DFT results

## brannerite-type MgV2O6(111) slab
r2SCAN meta-GGA results
surface energy: 0.74 J m-2

## LaRuSi2 (lanthanum ruthenium silicide) [Cmcm], (010) surface
r2SCAN meta-GGA results
surface energy: 1.23 J m-2

## Na2Ba3Sr3Ca2B6N12(01-12) slab [R-3m]
r2SCAN meta-GGA results
remark: may be polar
surface energy: 1.48 J m-2

## Cu2Al2Ge [P-3m1], (10-10) surface
r2SCAN meta-GGA results
remark: perhaps lowered by a distortion
surface energy: 0.64 J m-2

## Zn3Si2P2Se4(110) slab [I-42d]
r2SCAN meta-GGA results
surface energy: 0.72 J m-2

## Li2Zr3N4 (lithium zirconium nitride) [P3m1], (0001) surface
DFT (PBEsol) results
surface energy: 0.23 J m-2

## Ca3Ni2Ge2Se3(001) slab [I4/mmm], non-spin-polarized
r2SCAN+rVV10 results
surface energy: 0.32 J m-2

## Ta3WNi2N [P4mm], (110) surface, no spin
r2SCAN meta-GGA results
surface energy: 2.37 J m-2

## Eu2Te4O11 [C2/c], (201) surface
r2SCAN meta-GGA results
remark: may be polar
surface energy: 0.55 J m-2

## Ag2GaBSe4(101) slab [I-4]
r2SCAN meta-GGA results
surface energy: 0.29 J m-2

## CaCu2O4 (calcium copper oxide) [I41/a], (211) surface
r2SCAN+U results
remark: may be polar
surface energy: 1.40 J m-2

## CuCdZnTe3 (copper cadmium zinc telluride) [P-3m1], (0001) surface
DFT (PBEsol) results
surface energy: 0.12 J m-2

## Be6PbGe5P12(1-10) slab [P1]
r2SCAN meta-GGA results
remark: may be polar
surface energy: 1.03 J m-2

## orthorhombic antiperovskite Ba3GeO(100) slab
r2SCAN+rVV10 results
surface energy: 0.58 J m-2

## MgSc2O4 (magnesium scandium oxide) [Fd-3m], (210) surface
r2SCAN meta-GGA results
surface energy: 1.65 J m-2

## anticotunnite Na2S(011) slab
r2SCAN meta-GGA results
surface energy: 0.41 J m-2